First-principles data

At the revTPSS level, tetragonal BeLiNaGeSe4 (I-4, no. 82) (uniaxially strained by +0.5% along [001]) shows a direction-averaged hole mass m_h (harmonic mean) of 0.657 m₀, a strain energy of 0.007 meV/atom and a uniaxial stress σ (positive in tension) of 0.062 GPa.